First-principles data

Q: What does PBEsol on HSE06 bands+SOC give for AlAs₂B (P4̄m2, tetragonal) (+0.8% [001] uniaxial strain) (remark: doubtful)?
A: The μp (∥ stress, 300 K) is 848.9 cm² V⁻¹ s⁻¹.